{"compound": "BeCd3Se3Te", "space_group": "R3m", "method": "r²SCAN", "volume [Å3/atom]": 27.0}
{"compound": "AgCu7O4", "space_group": "C2/m", "method": "PBEsol0", "theoretical E_g^dir [eV]": 2.567}